Sr3WO6 (C2/m) / PBEsol / ε_∞ (isotropic average): 4.298 / direction-averaged n(0): 2.073
InAl3P2As2 (R3m) / SOGGA / ε_∞ (isotropic average): 9.725 / direction-averaged n(0): 3.118 / n_e − n_o: 0.019